Calculated properties

r2SCAN+D4 gives Cs2Rb3AgO2Te (Pmm2) an ε(0) of 8.1.